First-principles data

| Compound | Case | Theory | Remark | Result |
|---|---|---|---|---|
| reaction Al(CH3)3* → Al(CH3)2* + CH3* on Al-terminated θ-CuAl2(001) precovered with 1.6 dmap per nm² | 1.83 nm² cell, dmap: 1-dimethylamino-2-propoxide | harmonic transition-state theory on RPBE//rev-vdW-DF2 | the layer rearranges into a higher form than its reference, and a lower one may exist; may be too fast, as any rise to the separated fragments isn't counted; the reactant is unbound in this method, so this means little | log₁₀ of the forward rate constant kf (s⁻¹) at 200 °C 13.0; log₁₀ of the forward rate constant kf (s⁻¹) at 300 °C 13.1; log₁₀ of the forward rate constant kf (s⁻¹) at 400 °C 13.1 |
| reaction of adsorbed NbBr2 with adsorbed H to form adsorbed NbBr and adsorbed HBr on the Si-terminated (10-12) facet of NbSi2 | - | harmonic transition-state theory on optB88-vdW//rev-vdW-DF2 | the same calculation in rev-vdW-DF2 missed its lab check on barriers; the surface itself rearranges | log10(kf/s⁻¹) at 200 °C, per site at unit coverages -4.4; log10(kf/s⁻¹) at 300 °C, per site at unit coverages -1.1; log10(kf/s⁻¹) at 400 °C, per site at unit coverages 1.2 |
| the reaction COOH* → CO* + OH* on Mo/Si-terminated tetragonal MoSi2(110) | - | harmonic transition-state theory on rev-vdW-DF2 | this method missed its lab check on barriers | log₁₀ of the forward rate constant kf (s⁻¹) at 200 °C 7.8; log₁₀ of the forward rate constant kf (s⁻¹) at 300 °C 8.9; log₁₀ of the forward rate constant kf (s⁻¹) at 400 °C 9.6; log10 of the site-normalized backward rate constant in s⁻¹ at unit coverages, 300 °C -3.5 |
| the reaction Al(N(CH3)2)2F* → Al(N(CH3)2)F* + N(CH3)2* on Al-terminated Al3Ti(110) | - | harmonic transition-state theory on RPBE//rev-vdW-DF2 | - | log₁₀ of the forward rate constant kf (s⁻¹) at 200 °C 4.0; log₁₀ of the forward rate constant kf (s⁻¹) at 300 °C 5.6; log₁₀ of the forward rate constant kf (s⁻¹) at 400 °C 6.8; log10 of the site-normalized backward rate constant in s⁻¹ at unit coverages, 300 °C 4.6; log10 of the reaction probability per gas-surface collision at 300 °C -2.4 |